When a supported Zn5 cluster on low-cristobalite SiO2(101) covered with OSiMe3 at 2.4 groups/nm² and OH at 2.4 groups/nm² (lowest flat-lying form) is calculated with r2SCAN+rVV10 (remark: the flat form may be barely stable, or a saddle; the flat form isn't level), the shortest Zn-Zn distance within the cluster is 2.66 Å, the shortest distance to a surface H atom is 2.80 Å, the net Bader charge on the cluster is 0.11 e, the net Hirshfeld spin moment on the cluster is 0.0 μB and the adhesion energy against the free cluster frozen in this shape (positive if bound) is 0.55 eV.